First-principles data

crystal & symmetry & system & method & remark & result \\
\hline
wurtzite GaN & P6$_{3}$mc & N self-interstitial (N$_\text{i}$), charge 0, spin 1/2, about Cs symmetry, nucleus: Ga with 4 N at 1.97 to 2.07 Å, 3.41 Å from the atom with the most spin & PBEsol on HSE06 geometries & - & ⁶⁹Ga nuclear quadrupole coupling eQV_zz/h 15.2 MHz; ∫(ρ↑ − ρ↓) dV over the atom's Voronoi cell -0.002 electrons \\
β-Ga$_{2}$O$_{3}$ & - & O-O pair (O$_\text{i}$–O$_\text{i}$), charge -1, spin 1/2, about Ci symmetry, nucleus: Ga with 5 O at 1.84 to 1.98 Å, 1.97 Å from the atom with the most spin, mean of 2 alike & HSE & this charge is never the stable one; the sign means little, as η is near 1 & ⁶⁹Ga nuclear quadrupole coupling eQV_zz/h 22.8 MHz; EFG asymmetry (V$_{xx}$ − V$_{yy}$)/V$_{zz}$ 0.95 \\
InGaZnO$_{4}$ & P2/m & Ga self-interstitial (Ga$_\text{i}$), Ga and Zn ordered in rows, charge +2, spin 1/2, about Cs symmetry, nucleus: Ga with 4 O at 1.86 to 1.93 Å and 1 In at 2.47 Å, part of the defect, 2.47 Å from the atom with the most spin & r2SCAN on HSE06 geometries & this charge is never the stable one & ⁶⁹Ga nuclear quadrupole coupling eQV_zz/h -18.8 MHz; ∫(ρ↑ − ρ↓) dV over the atom's Voronoi cell 0.144 electrons \\